First-principles data

Q: What does r2SCAN give for CuI (copper iodide) (F-43m) (in tension along [100], other stresses relaxed) (remark: past the first instability in r2SCAN)?
A: The transverse strain (along [010], at 30% tensile strain) is -8.4 %, the transverse strain (along [010], at 32.5% tensile strain) is -8.7 %, the transverse strain (along [010], at 35% tensile strain) is -9.0 %, the transverse strain (along [010], at 37.5% tensile strain) is -9.3 %, the transverse strain (along [010], at 40% tensile strain) is -9.5 % and the transverse strain (along [010], at 42.5% tensile strain) is -9.7 %.